compound; space group; system; method; density of states within about 0.2 eV of the Fermi level [states/eV per atom]
(100) Ag5Au3 surface; I-4m2; 8.1 Å slab; HISS; 0.266